DFT results

## MoRhNi (space group P6_3/mmc, hexagonal), on the lattice of TaRhNi
LDA+SOC results
density of states within about 0.2 eV of the Fermi level: 1.829 states/eV per atom
largest spin moment on one atom: 0.038 μB

## RuIr3 (space group Pmmm)
r2SCAN results
density of states within about 0.2 eV of the Fermi level: 0.833 states/eV per atom
mean Fermi velocity: 6.194 10⁵ m/s
Drude plasma energy (mean over directions): 9.798 eV
resistivity times mean free path, ρλ (mean over directions): 4.120 10⁻¹⁶ Ω m²

## SnHg3Se2Te2 (space group Fmm2), on the lattice of SnPb3Se2Te2
LDA results
density of states within about 0.2 eV of the Fermi level: 0.341 states/eV per atom

## LaPtSi (space group I4_1md, tetragonal)
HSE06 results
density of states within about 0.2 eV of the Fermi level: 0.480 states/eV per atom

## CuZnSb (space group Cmcm, orthorhombic)
optPBE-vdW results
remark: doubtful
density of states within about 0.2 eV of the Fermi level: 0.311 states/eV per atom

## Cd5Ag (space group P4/mmm)
LDA results
density of states within about 0.2 eV of the Fermi level: 0.362 states/eV per atom

## SrPtPb3 (space group I4mm, tetragonal), at 5 GPa
rev-vdW-DF2 results
density of states within about 0.2 eV of the Fermi level: 0.321 states/eV per atom

## Nb3VP4 (space group P3m1), on the lattice of Hf3VP4
PBEsol results
density of states within about 0.2 eV of the Fermi level: 0.811 states/eV per atom